[DD-PBE0 on HSE06 geometries] zinc-blende gallium(III) arsenide (F-43m, #216), N–H defect pair (N_As–H_i), charge 0, spin 1/2, about C3v symmetry, nucleus: As with 4 Ga at 2.45 to 2.48 Å, 8.4 Å from the atom with the most spin, mean of 6 alike (remark: the isotropic part lacks core polarization): ⁷⁵As isotropic hyperfine coupling constant a_iso = 5.52 MHz, ⁷⁵As anisotropic hyperfine constant b (A∥ = a + 2b) = 0.39 MHz